thermal ALD of Ni on Ni(111) from Ni(CH2CHCH2)2, then H2, doses: 10 Pa for 2 s then 100 Pa for 10 s, with 5 s purges by a mean-field microkinetic model on optB88-vdW//rev-vdW-DF2 (worse than guessing on published processes) (remark: this model missed its lab check; the model has no sink for the precursor's carbon, so any that stays limits growth; no growth of Ni, with solid C favoured; that may be false, as this functional puts deposition too far uphill) => net growth per cycle (GPC) of Ni at 100 °C 0.00 atoms/nm²